{"compound": "HfO2", "space_group": "Pca21", "system": "Ta on Hf's site, charge -1, spin 1, about C1 symmetry, nucleus: Ta with 7 O at 2.12 to 2.31 Å, part of the defect and with the most spin", "method": "HSE06", "remark": "transition-metal guests' couplings missed their lab check; much of the isotropic part may be the PAW potential's error; the PAW potential made test molecules' isotropic parts too large; the electron may be partly the host's own; the orbital term is left out, and may be large; the isotropic part lacks core polarization; in a test radical the isotropic part was over 25% off the all-electron value", "tantalum-181 hyperfine A-tensor principal value closest to zero [MHz]": -429, "A(¹⁸¹Ta) principal component (intermediate in magnitude) [MHz]": -472, "largest-magnitude principal value of A(¹⁸¹Ta) [MHz]": -483}